{"formula": "ScRh6Ir", "sg": "Fm-3m, No. 225", "xc": "r2SCAN", "share of sunlight that a flat surface absorbs [%]": 21, "plasmonic quality −ε1/ε2 at 633 nm": 1.05, "reflectance at 633 nm [%]": 79, "transmittance of daylight through a film 10 nm thick [%]": 15, "contrast of the reflectance between polarisations at 633 nm [points]": 0, "mean ε2 of the transitions between bands from 800 to 2500 nm": 80.9}
{"formula": "Si9Sb", "sg": "I-4m2, No. 119", "xc": "r2SCAN+rVV10", "share of sunlight that a flat surface absorbs [%]": 62, "plasmonic quality −ε1/ε2 at 633 nm": 0.00, "reflectance at 633 nm [%]": 29}
{"formula": "Li4Y3Ge4", "sg": "Immm, No. 71", "xc": "r2SCAN", "share of sunlight that a flat surface absorbs [%]": 54, "plasmonic quality −ε1/ε2 at 300 nm": 0.05, "reflectance at 300 nm [%]": 44, "transmittance of daylight through a film 10 nm thick [%]": 27, "contrast of the reflectance between polarisations at 300 nm [points]": 13}
{"formula": "BaTl6", "sg": "R-3m", "xc": "r2SCAN", "share of sunlight that a flat surface absorbs [%]": 23, "plasmonic quality −ε1/ε2 at 633 nm": 1.30, "reflectance at 633 nm [%]": 76, "transmittance of daylight through a film 10 nm thick [%]": 31, "contrast of the reflectance between polarisations at 633 nm [points]": 5}